formula & space group & case & theory & remark & result \\
\hline
Mg (single atom) / free-standing 1L h-BN with divacancy & - & - & r2SCAN+rVV10 & this method missed its lab check & E_ads at the most favorable site, referenced to the isolated atom, positive for binding 5.81 eV; transition-state energy for penetration relative to the free atom -5.62 eV; ΔE at the most stable site vs. bulk Mg -4.00 eV; formation energy of the pass-through transition state, referenced to bulk Mg -3.81 eV; relative energy of the deepest site (zero: adatom on pristine sheet) -5.67 eV; saddle-point energy for permeation through the sheet, relative to an adatom on the pristine sheet -5.48 eV \\
one Cu atom on free-standing monolayer 1H-WS2 with O in place of one S of the upper face & - & - & RPBE on r2SCAN+rVV10 geometries & the same calculation in r2SCAN+rVV10 missed its lab check & E_ads at the most favorable site, referenced to the isolated atom, positive for binding 0.52 eV; transition-state energy for penetration relative to the free atom 4.73 eV; relative energy of the deepest site (zero: adatom on pristine sheet) 0.02 eV; saddle-point energy for permeation through the sheet, relative to an adatom on the pristine sheet 5.27 eV \\
one Co adatom on freestanding intact graphene with the in-plane lattice expanded by 4% biaxially & - & - & RPBE on r2SCAN+rVV10 geometries & the same calculation in r2SCAN+rVV10 missed its lab check & E_ads at the most favorable site, referenced to the isolated atom, positive for binding 0.80 eV; transition-state energy for penetration relative to the free atom 4.16 eV \\
cubic Cu (copper) & #225 & B_i-N_i defect pair, 108-site supercell & PBEsol on rescaled r2SCAN geometries & not checked against measurements; the lone B has another site of nearly the same energy & binding energy (most stable structure identified, positive for attraction and negative for repulsion) 0.271 eV \\
isolated Sn atom on free-standing monolayer octahedral (1T) PtSe₂ with one Pt site vacant & - & - & rev-vdW-DF2 on r2SCAN+rVV10 geometries & the same calculation in r2SCAN+rVV10 missed its lab check; the atom pulls one of the sheet's from its place; a much deeper state that heals the lattice may be missing; a lower state that displaces an atom of the sheet isn't counted & E_ads at the most favorable site, referenced to the isolated atom, positive for binding 3.68 eV; relative energy of the deepest site (zero: adatom on pristine sheet) -1.98 eV \\
Ir single atom + V_Te(top) in free-standing 1H-MoTe₂ monolayer & - & - & HSE06+rVV10 on r2SCAN+rVV10 geometries & the same calculation in r2SCAN+rVV10 missed its lab check & E_ads at the most favorable site, referenced to the isolated atom, positive for binding 6.57 eV; transition-state energy for penetration relative to the free atom -3.28 eV; relative energy of the deepest site (zero: adatom on pristine sheet) -3.20 eV; saddle-point energy for permeation through the sheet, relative to an adatom on the pristine sheet 0.08 eV \\
cubic Mo (molybdenum) & #229 & H_i-N_i defect pair, 108-site supercell, 3.22 Å apart, sharing 1 host neighbour, H beside 4 Mo, N beside 6 Mo & RPBE on rescaled r2SCAN geometries & not checked against measurements; the interaction reaches far, so further shells and periodic images may matter & binding energy (positive for attraction) 0.042 eV \\
one Bi atom on a free-standing 1H-MoS₂ monolayer with a top-bottom S vacancy pair at the closest possible separation & - & - & r2SCAN+rVV10 & this method missed its lab check & E_ads at the most favorable site, referenced to the isolated atom, positive for binding 2.57 eV; transition-state energy for penetration relative to the free atom 1.86 eV; ΔE at the most stable site vs. bulk Bi -0.02 eV; formation energy of the pass-through transition state, referenced to bulk Bi 4.40 eV; relative energy of the deepest site (zero: adatom on pristine sheet) -2.24 eV; saddle-point energy for permeation through the sheet, relative to an adatom on the pristine sheet 2.18 eV \\
single Pb atom on freestanding graphene with a four-atom vacancy (one C atom and its three neighbours missing) & - & - & r2SCAN+rVV10 & this method missed its lab check & E_ads at the most favorable site, referenced to the isolated atom, positive for binding 1.98 eV; transition-state energy for penetration relative to the free atom 0.08 eV; ΔE at the most stable site vs. bulk Pb 1.12 eV; formation energy of the pass-through transition state, referenced to bulk Pb 3.18 eV; relative energy of the deepest site (zero: adatom on pristine sheet) -1.51 eV; saddle-point energy for permeation through the sheet, relative to an adatom on the pristine sheet 0.55 eV \\
one Mo atom on free-standing pristine hexagonal bilayer SiO2 & - & - & RPBE on r2SCAN+rVV10 geometries & the same calculation in r2SCAN+rVV10 missed its lab check & E_ads at the most favorable site, referenced to the isolated atom, positive for binding -0.17 eV; transition-state energy for penetration relative to the free atom 1.87 eV \\
Al & Fm-3m & H-S pair (interstitial H and S off-centre on a vacant Al site), 108-site supercell & r2SCAN & not checked against measurements; may include binding to the vacancy beside S & binding energy (most stable structure identified, positive for attraction and negative for repulsion) 0.415 eV \\
one Ti atom on free-standing pristine graphene, at 6% biaxial tension & - & - & rev-vdW-DF2 on r2SCAN+rVV10 geometries & the same calculation in r2SCAN+rVV10 missed its lab check & E_ads at the most favorable site, referenced to the isolated atom, positive for binding 2.46 eV; transition-state energy for penetration relative to the free atom 1.86 eV \\
one molybdenum atom on an unsupported, defect-free monolayer of 1H-WSe₂ & - & - & HSE06+rVV10 on r2SCAN+rVV10 geometries & the same calculation in r2SCAN+rVV10 missed its lab check; a lower state that displaces an atom of the sheet isn't counted & E_ads at the most favorable site, referenced to the isolated atom, positive for binding 1.24 eV \\
single Fe adatom on a free-standing h-BN monolayer containing a single N vacancy & - & - & HSE06+rVV10 on r2SCAN+rVV10 geometries & the same calculation in r2SCAN+rVV10 missed its lab check & E_ads at the most favorable site, referenced to the isolated atom, positive for binding 2.85 eV; transition-state energy for penetration relative to the free atom 0.50 eV; relative energy of the deepest site (zero: adatom on pristine sheet) -2.86 eV; saddle-point energy for permeation through the sheet, relative to an adatom on the pristine sheet 0.49 eV \\
single Y atom on free-standing ML 1H-WS₂ with a pair of nearest-neighbour vacant S columns & - & - & HSE06+rVV10 on r2SCAN+rVV10 geometries & the same calculation in r2SCAN+rVV10 missed its lab check; a lower state that displaces an atom of the sheet isn't counted & E_ads at the most favorable site, referenced to the isolated atom, positive for binding 5.87 eV; relative energy of the deepest site (zero: adatom on pristine sheet) -4.03 eV \\
h-BN monolayer, free-standing, with a 21.8° tilt grain boundary of 5- and 7-membered rings with like-atom B-B bonds, and one Na atom & - & - & RPBE on r2SCAN+rVV10 geometries & the same calculation in r2SCAN+rVV10 missed its lab check & E_ads at the most favorable site, referenced to the isolated atom, positive for binding 0.15 eV; transition-state energy for penetration relative to the free atom 5.65 eV; relative energy of the deepest site (zero: adatom on pristine sheet) -0.17 eV; saddle-point energy for permeation through the sheet, relative to an adatom on the pristine sheet 5.63 eV \\